r²SCAN and r²SCAN+rVV10 predicts that GaBa₂SbS₅ (Pnma) has a highest polar longitudinal optical phonon frequency of 398 cm^-1.
r²SCAN predicts that TiYGe (I4/mmm) (remark: without LO-TO splitting) has a highest Γ-point phonon frequency of 251 cm^-1.
r²SCAN predicts that Ga₆Ba₅O₁₄ (Cmc2₁) has a highest polar longitudinal optical phonon frequency of 755 cm^-1.
r²SCAN predicts that AlCdIO₆ (P3̄1c) has a single-axis rms displacement u_rms (Cd, 0 K) of 0.037 angstrom, a single-axis rms displacement u_rms (Al, 0 K) of 0.044 angstrom, a single-axis rms displacement u_rms (I, 0 K) of 0.028 angstrom and a single-axis rms displacement u_rms (O, 0 K) of 0.053 angstrom.
r²SCAN predicts that Nd₄O₄Se₃ (Amm2) (temperature: 600 K) has a κL along a in a single 100 nm grain of 2.4 W/(m·K), a phonon thermal conductivity in the b direction inside one 100 nm grain of 3.0 W/(m·K) and a grain-interior phonon thermal conductivity parallel to c at 100 nm grain size of 1.0 W/(m·K).
r²SCAN predicts that InPd₃ (Pm3̄m) has a free-carrier plasma frequency of 5.4 eV, an rms electron speed at EF of 0.49 ×10⁶ m/s, a logarithmic average phonon frequency ω_log of 10 meV, a λ-weighted rms phonon frequency √⟨ω²⟩ of 12 meV, an EPC constant λ × second moment of the phonon energy ⟨ω²⟩ of 39 meV² and a median phonon energy weighted by α²F(ω)/ω of 11 meV.
r²SCAN gives CaZn3F8 (Cm) (remark: without LO-TO splitting) a highest Γ-point phonon frequency of 530 cm^-1.
r²SCAN+U gives spinel Co₂SiO₄ a gravimetric heat capacity at constant volume (298 K) of 0.588 J/(g K).
r²SCAN and r²SCAN+rVV10 predicts that AlInSb₂ (I4̄2d) has a clamped-ion dielectric permittivity ε(∞) of 12.0, an ionic permittivity of 1.75, an index of refraction (n) of 3.46, an optical anisotropy Δn of 0.030, a R (below Eg) of 0.305 and an electronic polarizability αe of 23.8 Å³ per formula unit.
r²SCAN gives Ba4In6O13 (Iba2) (at 300 K) a cubic force at classical thermal amplitudes (% of harmonic) of 18, a four-phonon share of heat-carrying phonon scattering in per cent of 12 and a percentage contribution of tunneling to thermal conductivity of 39.
r²SCAN+U predicts that Ca2Mn3O8 (C2/m) has an orientation-averaged linear CTE (1000 K) of 8.9 10⁻⁶/K and an orientation-averaged linear CTE (1300 K) of 9.0 10⁻⁶/K.
r²SCAN+rVV10 gives IrTe6Br3 (R-3c) a single-axis rms displacement u_rms (Ir, 0 K) of 0.031 angstrom, a single-axis rms displacement u_rms (Te, 0 K) of 0.039 angstrom and a single-axis rms displacement u_rms (Br, 0 K) of 0.060 angstrom.